DFT results

According to harmonic transition-state theory on rev-vdW-DF2, the reaction Mo(C6H6)* → Mo* + C6H6* on Si-terminated hexagonal MoSi2(10-11) (remark: this method missed its lab check on barriers; the saddle has no imaginary mode on a rigid slab; a much lower path may exist; DFT didn't follow the whole path) has a log10 of the forward rate constant in s⁻¹ (200 °C) of -17.3, a log10 of the forward rate constant in s⁻¹ (300 °C) of -12.0, a log10 of the forward rate constant in s⁻¹ (400 °C) of -8.3 and a log10 of the backward rate constant in s⁻¹ (300 °C, per site at unit coverages) of 3.1.